DFT results

Task: estimate the MACE-MPA-0 (machine-learned potential) result for the yttrium gold oxide YAuO2 (R-3m, #166) (remark: without LO-TO splitting).
Answer: maximum zone-center phonon frequency (no LO-TO splitting) 619 cm-1

Task: estimate the r2SCAN result for GeSi8C (R3m, #160) (+1% equibiaxial strain in (10-10)).
Answer: volume per atom 19 Å3/atom

Task: estimate the HSE06 result for the nickel silver nitride Ni3AgN (Pm-3m, #221).
Answer: D(E) averaged from about 0.2 eV below to about 0.2 eV above EF 0.297 states/eV per atom, spin polarization P close to the Fermi level -23.93 % and maximum local spin moment 0.540 Bohr magnetons

Q: What does TASK give for CsMg4P3 (P4/mmm) (remark: doubtful)?
A: The CBM effective mass is 0.38 m_0.

Q: What does LDA give for Sn4SiGe3 (Pmm2) (+4.5% shear strain between [001] and [100])?
A: The theoretical band-gap energy is 0.0 eV.

Q: What does GW (G₀W₀@HSE06) give for GaAlB2Sb4 (Pmm2)?
A: The theoretical band-gap energy is 0.6 eV.

Task: estimate the r2SCAN result for intermetallic Na2NiPd2 (C2/m, #12).
Answer: D(E) averaged from about 0.4 eV below to about 0.4 eV above EF 0.609 states/eV per atom, spin polarization P close to the Fermi level -57.84 % and maximum local spin moment 1.073 Bohr magnetons

Task: estimate the OFR2 result for CuInSiSe4 (I-4).
Answer: enthalpy of formation -0.5 eV/atom

Task: estimate the PET-OMat-S (machine-learned potential) result for intermetallic BaRhIrSn2 (I-4m2, #119).
Answer: lowest Γ-point phonon frequency excluding acoustic modes (imaginary reported as negative) 68.01 cm-1

Q: What does CAM-B3LYP give for ZnGeO3 (Amm2, #38)?
A: The theoretical minimum direct band gap is 6.511 eV.

Q: What does r2SCAN+rVV10 give for Ge2Sc2Se5 (R3m)?
A: The incompressibility is 32 GPa.

Q: What does optB86b-vdW give for Sn2MoS3Te3 (P3m1, #156)?
A: The D(E) averaged from about 0.2 eV below to about 0.2 eV above EF is 0.502 states/eV per atom.